DFT results

## quartz (SiO2) in P3221, N_{O} defect, charge 0, spin 1/2, about C1 symmetry, nucleus: O with 2 Si at 1.61 to 1.62 Å, 2.67 Å from the atom with the most spin
DD-PBE0 on HSE06 geometries results
¹⁷O Fermi contact term: -2.75 MHz
¹⁷O axial hyperfine parameter b with A∥ = a + 2b: -3.16 MHz
CQ(¹⁷O): -5.29 MHz
net unpaired spin inside the atomic Voronoi polyhedron: 0.015 electrons

## monoclinic HfO2, Li_{Hf} defect, charge -2, spin 1/2, about C1 symmetry, nucleus: O with 2 Hf at 2.14 to 2.21 Å and 1 Li at 2.18 Å, with the most spin
DD-PBE0 on HSE06 geometries results
remark: this charge is never the stable one
¹⁷O Fermi contact term: -39.9 MHz
¹⁷O axial hyperfine parameter b with A∥ = a + 2b: -128 MHz
CQ(¹⁷O): -15.4 MHz
net unpaired spin inside the atomic Voronoi polyhedron: 0.879 electrons

## α-Al2O3 in R-3c, Si_{Al} defect, charge 0, spin 1/2, about C3 symmetry, nucleus: O with 1 Si at 1.73 Å and 3 Al at 1.88 to 2.10 Å, 1.73 Å from the atom with the most spin, mean of 3 alike
r²SCAN on HSE06 geometries results
remark: this charge is never the stable one; in a test radical the isotropic part was over 25% off the all-electron value
¹⁷O Fermi contact term: -93.9 MHz
¹⁷O axial hyperfine parameter b with A∥ = a + 2b: -7.29 MHz